{"formula": "TiWC (titanium tungsten carbide)", "sg": "No. 31", "xc": "PBEsol", "formation energy [eV/atom]": -0.54}
{"formula": "Hg1 Se1 Te1 Zn1", "sg": "No. 160", "xc": "PBEsol", "formation energy [eV/atom]": -0.32}
{"formula": "RbNaHgF6 (rubidium sodium mercury fluoride)", "sg": "No. 149", "xc": "PET-MAD-S 1.6 (machine-learned potential)", "formation energy [eV/atom]": -1.92}
{"formula": "ordered LaIn0.5Al0.5", "sg": "No. 225", "xc": "PBEsol", "formation energy [eV/atom]": -0.42}
{"formula": "Br2 Cl1 I3 Rb2 Zr1", "sg": "No. 8", "xc": "PET-OMat-S (machine-learned potential)", "formation energy [eV/atom]": -1.63}
{"formula": "intermetallic Mg2YZn4", "sg": "No. 139", "xc": "PET-OMAD-S (machine-learned potential)", "formation energy [eV/atom]": -0.24}
{"formula": "thortveitite-type Mg2P2O7", "xc": "MACE-MPA-0 (machine-learned potential)", "formation energy [eV/atom]": -2.71}
{"formula": "K2In2As2O", "sg": "C2/m", "xc": "SevenNet-l3i5+D3(BJ) (machine-learned potential)", "formation energy [eV/atom]": -0.73}
{"formula": "O2 Sc2 Te1", "sg": "No. 164", "xc": "r²SCAN", "formation energy [eV/atom]": -2.96}
{"formula": "intermetallic CrMoAu10", "sg": "No. 12", "xc": "HSE06", "formation energy [eV/atom]": 0.08}
{"formula": "C1 N4 Zr5", "sg": "No. 187", "xc": "PBEsol", "formation energy [eV/atom]": -1.27}
{"formula": "Ti2PtNiGe2", "sg": "P-4m2", "xc": "optB88-vdW", "formation energy [eV/atom]": -0.77}
{"formula": "Al4 As5 Ga2 Sb1", "sg": "No. 146", "xc": "r²SCAN", "formation energy [eV/atom]": -0.49}
{"formula": "LaYO3", "sg": "P2/m", "xc": "r2SCAN+D3(BJ)", "remark": "doubtful: it includes the strain energy of another functional's geometry", "formation energy [eV/atom]": -3.78}
{"formula": "Au3 S1 Se3 Ta1", "sg": "No. 160", "xc": "LDA", "remark": "doubtful: it includes the strain energy of another functional's geometry", "formation energy [eV/atom]": -0.29}
{"formula": "K2Li2TiTe4 (potassium lithium titanium telluride)", "sg": "No. 21", "xc": "rev-vdW-DF2", "formation energy [eV/atom]": -0.98}
{"formula": "Sr6SnPbNF", "sg": "F-43m", "xc": "PBEsol+D3(BJ)", "formation energy [eV/atom]": -1.45}
{"formula": "TaPt2S3Se3", "sg": "P3m1", "xc": "r2SCAN+D3(BJ)", "formation energy [eV/atom]": -0.66}
{"formula": "Li1 N1 O1 Si1", "sg": "No. 160", "xc": "LDA", "formation energy [eV/atom]": -2.02}
{"formula": "InAuZrCl6 (indium gold zirconium chloride)", "sg": "No. 156", "xc": "PBEsol", "formation energy [eV/atom]": -1.18}
{"formula": "In2SeS", "sg": "R3m", "xc": "r2SCAN+rVV10", "formation energy [eV/atom]": -0.69}
{"formula": "GaAlBiSb (gallium aluminum bismuth antimonide)", "sg": "No. 9", "xc": "r²SCAN", "formation energy [eV/atom]": -0.13}
{"formula": "Au2GeSb", "sg": "R-3m", "xc": "PBEsol", "formation energy [eV/atom]": 0.00}
{"formula": "CrN2", "sg": "P63/mmc", "xc": "RPA@r2SCAN", "formation energy [eV/atom]": -0.22}
{"formula": "Ge3 Si1 Sn2", "sg": "No. 8", "xc": "HSE06", "remark": "doubtful: it includes the strain energy of another functional's geometry", "formation energy [eV/atom]": 0.06}
{"formula": "Br3 Ca3 P1", "sg": "No. 221", "xc": "PBEsol+D3(BJ)-ATM", "formation energy [eV/atom]": -2.00}
{"formula": "Al1 C2 K1 O6", "sg": "No. 148", "xc": "r2SCAN-L", "formation energy [eV/atom]": -2.03}
{"formula": "Cd2MgZn3O6 (cadmium magnesium zinc oxide)", "sg": "No. 1", "xc": "PBEsol", "formation energy [eV/atom]": -1.50}
{"formula": "BaSrGaGe (barium strontium gallium germanide)", "sg": "No. 38", "xc": "HSE06", "formation energy [eV/atom]": -0.55}
{"formula": "ordered Al0.6Ga0.4As", "sg": "No. 160", "xc": "r²SCAN", "formation energy [eV/atom]": -0.56}
{"formula": "Y3Si2 (yttrium silicide)", "sg": "No. 127", "xc": "HSE06", "formation energy [eV/atom]": -0.81}
{"formula": "CsPH2", "sg": "Imm2", "xc": "SOGGA", "formation energy [eV/atom]": -0.27}